Calculated properties

Compound, Symmetry, Functional, "E_mix (ref. CdHgSe2 and ZnCdSe2, both Cm) [meV per atom]"
ZnCd2HgSe4, "Cm, no. 8", sX-LDA, 6.214